Computed values

r2SCAN+rVV10 predicts that F2 adsorbate on the unpassivated Ta-terminated θ-TaN(0001) surface (coverage 1.12 per nm², reacted: split into 2 × F (on Ta), 1 F-F bond opened) (remark: the surface is metastable, as it has a lower form) has an E_c^nl contribution to E_ads of -0.19 eV.
r2SCAN+rVV10 predicts that Ta(NMe2)5 adsorbed on bare rutile SnO2(110) (not dissociated, surface concentration 0.78E14 cm-2) (remark: partly dissociated, with a bond stretched by over 18%; the gap nearly closes, so it's sensitive to the cell and method) has an E_c^nl contribution to E_ads of -1.20 eV.
r2SCAN+rVV10 gives ClF adsorbed on bare Cu(111) (coverage 1.14 per nm², reacted: split into F (on Cu) and Cl (on Cu), 1 Cl-F bond opened) an E_c^nl contribution to E_ads of -0.23 eV.